Calculated properties

GeSi3C4 (Pmn21) | r2SCAN meta-GGA | density: 3.97 g/cm³ | energy above competing phases: 97 meV/atom | cohesive energy: 6.17 eV/atom
C15 TiFe2 (Fd-3m) | r2SCAN meta-GGA | density: 6.67 g/cm³ | energy above competing phases: -70 meV/atom | cohesive energy: 4.89 eV/atom | states at Fermi level: 0.70 per eV per atom
As3Hf2KTe6Zr4 (Cm) | r2SCAN meta-GGA | density: 5.98 g/cm³ | energy above competing phases: -19 meV/atom | cohesive energy: 4.87 eV/atom | states at Fermi level: 0.36 per eV per atom
PbSn2Sr (R-3m) | r2SCAN meta-GGA | density: 7.25 g/cm³ | energy above competing phases: 40 meV/atom | cohesive energy: 3.20 eV/atom | states at Fermi level: 0.42 per eV per atom